Simulation summary

ZnPd9Zr2 [P4/mmm], point defect Ti_Zr, 1 out of 4 / GGA-PBEsol / substitution energy: 0.76 eV
Ni6MgGe6 [P6/mmm], (10-11) surface plane, film 7.6 angstroms in thickness / r2SCAN meta-GGA / calculated band gap: 0.00 eV
CoIr2W [Amm2], neutral point defect V_W (site 2 of 2), 32-atom simulation cell, with respect to the elemental phases / GGA-PBEsol / formation energy: 3.10 eV
ordered PtI0.5BrCl1.5 [Cc] / mBEEF (remark: doubtful: it includes the strain energy of another functional's geometry) / formation energy: -0.44 eV per atom
Al4Co5W [P4/mmm], (110) surface plane, film 7.8 angstroms in thickness / PET-OMat-S (machine-learned potential) / surface energy: 2.31 J/m²
RhCaN [P4/mmm], (110) surface plane, film 5.0 angstroms in thickness / GGA-PBEsol / surface energy: 0.79 J/m²
Pt2PdCu3 [P4/mmm], (110) surface, 7.7 Å film / MS-B86bl (remark: doubtful) / density of states within about 0.2 eV of the Fermi level: 1.082 states/eV per atom
HfSc2Ge2 [P4/mbm] / PET-OMAD-S (machine-learned potential) / shear modulus (Hill average): 61.28 GPa / Young's modulus (Hill average): 151.2 GPa / elastic constant C11: 201.2 GPa / elastic constant C12: 44.65 GPa / elastic constant C13: 62.76 GPa / elastic constant C33: 122.9 GPa